{"formula": "GeSb4Te4", "sg": "P-3m1, no. 164", "xc": "r²SCAN+D4", "volume per atom [Å³/atom]": 31}
{"formula": "MnFeCo2Al3", "sg": "I4mm, no. 107", "xc": "DFT (r2SCAN)", "max. atomic moment [Bohr magnetons]": 2.88, "saturation magnetization [T]": 0.00, "absolute value of the spin polarization at E_F [%]": 0.00, "min(E_non-FM) − E_FM [meV per magnetic atom]": -20.8}
{"formula": "Ni2Pd2Pt", "sg": "I4/mmm, no. 139", "xc": "DFT (r2SCAN)", "heat of formation [eV atom⁻¹]": -0.1}
{"formula": "BaSr2Ti2VN6", "sg": "P21/m, no. 11", "xc": "DFT-PBEsol", "B_0 [GPa]": 122}
{"formula": "Mo3S7", "sg": "P-1, no. 2", "xc": "r²SCAN+rVV10", "volumetric mass density [g/cm^3]": 4.40, "signed distance to the hull of all other phases (positive above) [meV per atom]": 17, "E_coh [eV atom⁻¹]": 4.83}
{"formula": "Y2RhSi2", "sg": "C2/m, no. 12", "xc": "DFT (r2SCAN)", "volumetric mass density [g/cm^3]": 5.69, "signed distance to the hull of all other phases (positive above) [meV per atom]": 3, "E_coh [eV atom⁻¹]": 5.63, "N(E_F) [per eV per atom]": 0.59}
{"formula": "AgZn3ScSe5", "sg": "P3m1", "xc": "r²SCAN+rVV10", "calculated VBM–CBM gap [eV]": 1.3}
{"formula": "In2Ge3Sb2", "sg": "Pm, no. 6", "xc": "HSE06+D3", "heat of formation [eV atom⁻¹]": 0.0}
{"formula": "LiBeAs", "sg": "P4/nmm, no. 129", "xc": "DFT (r2SCAN)", "relative energy of the half-Heusler phase [meV per atom]": 66}
{"formula": "YNbO3", "sg": "P1, no. 1", "xc": "DFT (r2SCAN)", "volumetric mass density [g/cm^3]": 5.92, "signed distance to the hull of all other phases (positive above) [meV per atom]": -24, "E_coh [eV atom⁻¹]": 7.12}
{"formula": "Cu2PdSi", "sg": "Pmmn, no. 59", "case": "no spin", "xc": "DFT (r2SCAN)", "heat of formation [eV atom⁻¹]": -0.3}
{"formula": "GaV2O6", "sg": "P21/c, no. 14", "xc": "DFT (r2SCAN)", "max. atomic moment [Bohr magnetons]": 0.41, "saturation magnetization [T]": 0.13, "min(E_non-FM) − E_FM [meV per magnetic atom]": 7}
{"formula": "Nb3InBi", "sg": "P4/nmm", "xc": "r²SCAN+rVV10", "heat of formation [eV atom⁻¹]": -0.1}
{"formula": "CoGaAl", "sg": "Cmcm", "xc": "DFT (r2SCAN)", "max. atomic moment [Bohr magnetons]": 0.56, "saturation magnetization [T]": 0.00, "absolute value of the spin polarization at E_F [%]": 0.00}
{"formula": "NiGaO3", "sg": "P21/m, no. 11", "xc": "r²SCAN+U", "volume per atom [Å³/atom]": 11}
{"formula": "ScZnPS", "sg": "P3m1, no. 156", "xc": "DFT (r2SCAN)", "magnetic moment per atom [μ_B/atom]": 0.0}
{"formula": "FeTiSiO5", "sg": "Cc, no. 9", "xc": "r²SCAN+U", "B_0 [GPa]": 144}
{"formula": "MoRe3C2", "sg": "P-6m2, no. 187", "xc": "DFT (r2SCAN)", "G-modulus [GPa]": 258.5, "Young's modulus E [GPa]": 637}
{"formula": "Cr4Tc2NiAl2B6", "sg": "Cmmm", "case": "(010) surface, no spin", "xc": "DFT-PBEsol", "E_surf [J/m2]": 2.4}
{"formula": "CrWF6(100)", "sg": "P21/m, no. 11", "xc": "r²SCAN+U", "ionisation energy [eV]": 6.3}
{"formula": "MgCoO3", "sg": "Fddd", "xc": "r²SCAN+U", "volumetric mass density [g/cm^3]": 4.35, "signed distance to the hull of all other phases (positive above) [meV per atom]": 107}
{"formula": "FeNi3", "sg": "P63/mmc", "case": "(0001) surface", "xc": "DFT (r2SCAN)", "E_surf [J/m2]": 2.2}
{"formula": "NiFeAl2S5", "sg": "P63mc", "xc": "r²SCAN+rVV10", "remark": "the magnetic order is undecided", "magnetic moment per atom [μ_B/atom]": 0.2}
{"formula": "Cu2HgBeO5", "sg": "P21/m, no. 11", "xc": "r²SCAN+rVV10", "heat of formation [eV atom⁻¹]": -0.9}
{"formula": "Mn2As2Se5", "sg": "P-1, no. 2", "xc": "r²SCAN+rVV10", "heat of formation [eV atom⁻¹]": -0.5}
{"formula": "BaSr3Pt5", "sg": "Cmc21, no. 36", "xc": "DFT (r2SCAN)", "volumetric mass density [g/cm^3]": 9.93, "signed distance to the hull of all other phases (positive above) [meV per atom]": 37, "E_coh [eV atom⁻¹]": 4.87, "N(E_F) [per eV per atom]": 0.34}
{"formula": "LaNb2O6(110)", "sg": "Pnma, no. 62", "xc": "DFT (r2SCAN)", "E_surf [J/m2]": 1.1}
{"formula": "Ca3Y2Sb4", "sg": "Pc, no. 7", "case": "compare: mixture", "xc": "BEEF-vdW against the same mixture relaxed again", "reaction energy for formation from competing phases with the BEEF-vdW functional [meV per atom]": 12}
{"formula": "PbMg2O4", "sg": "Imma, no. 74", "xc": "DFT (r2SCAN)", "volume per atom [Å³/atom]": 12}
{"formula": "HfMoMn4", "sg": "F-43m, no. 216", "xc": "DFT (r2SCAN)", "B_0 [GPa]": 110}
{"formula": "Ba4ZrIr2O12", "sg": "R-3m, no. 166", "xc": "DFT (r2SCAN)", "volumetric mass density [g/cm^3]": 7.50, "signed distance to the hull of all other phases (positive above) [meV per atom]": -18, "E_coh [eV atom⁻¹]": 5.65}
{"formula": "AlZrMoS5", "sg": "R3m, no. 160", "xc": "DFT (r2SCAN)", "heat of formation [eV atom⁻¹]": -1.3}